Calculated properties

Formula & System & Theory & Remark & Result \\
\hline
α-quartz SiO2(10-10) with 7.6 vicinal silanols per nm² & etch step (*O)3SiF + HF(g) + H2O(g) → (*O)2SiF2 + *OH + H2O(g) (HF breaking the Si-O back bond, with H2O as the proton's relay), in-plane supercell area: 1.31 nm2 & transition-state theory on rev-vdW-DF2//r2SCAN+rVV10 & r2SCAN+rVV10 missed its lab check on barriers; a higher saddle may lie on the way; a lower path may exist; the reference surface relaxed to a lower form & base-10 logarithm of the forward rate constant in s⁻¹ at 25 °C, with the adsorbed state as the initial state -17.8; base-10 logarithm of the forward rate constant in s⁻¹ at 250 °C, with the adsorbed state as the initial state -5.4; base-10 logarithm of the forward rate constant in s⁻¹ at 600 °C, with the adsorbed state as the initial state 1.2 \\
polar orthorhombic (Pca21) Hf0.5Zr0.5O2 with Ti on 6.25% of the cation sites & (001)-oriented film at +1% epitaxial strain, biaxial, one Hf15Zr15Ti2O64 special quasirandom structure, uniform switching through the Pbcm phase, oxygen ions passing through the cation planes & r2SCAN & the same calculation in r2SCAN+rVV10 missed its lab check; real films switch at far lower fields & intrinsic coercive field from the maximum slope of the switching path, forward 15.5 MV/cm; theoretical intrinsic coercivity from the steepest slope of the polarization-reversal path, backward 15.6 MV/cm \\